DFT results

BaCu2Al [R-3m]
functional: DFT (r2SCAN)
average volume per atom: 23 Å^3/atom

barium metaniobate [#75]
functional: DFT (r2SCAN)
optical permittivity ε_opt: 5.03
lowest optical phonon frequency at Γ: 24 cm^-1
max. Gamma-point phonon frequency (incl. LO/TO splitting): 919 cm^-1

BaS2Sb2Se2 [#2]
functional: DFT (r2SCAN)
static εr: 12

Ba2Bi3 [#71]
functional: r²SCAN+rVV10
hyperbolic bandwidth: 0.36 eV
CIELAB chroma: 2
lightness L*: 77
a*: 1
b* component in CIE L*a*b* color space: 2
plasma energy (minimum over polarisation directions): 1.04 eV

PdH [P3m1]
functional: linear response in PBEsol
electron-phonon coupling strength: 0.51

AuHLi3 [#221]
functional: DFT (r2SCAN)
crystal density: 5.95 g/cm3
cohesive energy of the solid: 2.51 eV per atom
N(EF): 0.254 per eV per atom

Br3Cl2I [#15], no spin
functional: rev-vdW-DF2
average volume per atom: 37 Å^3/atom

AuCs2Sn2 [#63]
functional: DFT (r2SCAN)
crystal density: 5.11 g/cm3
decomposition energy ΔEd (compound minus competing phases): 244 meV per atom
cohesive energy of the solid: 2.44 eV per atom
N(EF): 0.49 per eV per atom

HgS4SnTl2 [#121]
functional: DFT (r2SCAN)
larger of the average electron and hole effective masses: 0.74 m₀

Bi2LuO6Y [#146]
functional: r²SCAN+D4
crystal density: 8.42 g/cm3

CuLi2Rh [#47], wavelength: 633, thickness: 10
functional: r²SCAN, from the optical spectrum
Drude plasma frequency: 5.67 eV

AuI8NaSb2 [#12]
functional: DFT (r2SCAN)
crystal density: 4.93 g/cm3
decomposition energy ΔEd (compound minus competing phases): 23 meV per atom
cohesive energy of the solid: 2.13 eV per atom

BIr3Rh [#160]
functional: r²SCAN, from the Fermi surface
mean free-carrier plasma frequency ωpl: 6.81 eV

zirconium vanadate [#166]
functional: hybrid DFT (HSE06)
theoretical minimum direct band gap: 4.03 eV
crystal density: 2.59 g/cm3
measured: ZrV2O7 (Pa-3): optical gap = 2.05 eV (ceramic, 298 K, UV-vis absorption); ZrV2O7 (cubic, Pa-3): density = 3.0223 g/cm³ (ceramic, 300 K, XRD Rietveld refinement)

Al2RuTc [#129]
functional: phonons alone in r²SCAN, at 300 K
electron λ_mfp (300 K, r2SCAN): 10.2 nm

Au2O16S4Sr [#15]
functional: r²SCAN, of the electrons alone, at long wavelengths
n_max − n_min: 0.403
n: 1.741